- O₈S₂Th (No. 126): r²SCAN, of the electrons alone, at long wavelengths index of refraction 1.668, birefringence Δn 0.005
- PbAl2O4 (Ama2): r²SCAN, of the electrons alone, at long wavelengths index of refraction 1.861, birefringence Δn 0.035; vs lab value: PbAl2O4 (phase not stated): refractive index = 1.85 (at 589 nm, least principal value)